Computed values

DFT (PBE) predicts that Na3BS3 (sodium orthothioborate) [R32] has a bulk modulus B_0 of 17 GPa.